{"compound": "Li4NH", "space_group": "I41/a", "system": "wavelength: 589", "method": "hybrid DFT (HSE06)", "HSE06 refractive index at 589 nm": 2.16, "birefringence at 589 nm from the HSE06 band structure": 0.141}
{"compound": "CaO3", "space_group": "Aea2, No. 41", "system": "wavelength: 589", "method": "hybrid DFT (HSE06)", "HSE06 refractive index at 589 nm": 1.68, "birefringence at 589 nm from the HSE06 band structure": 0.054}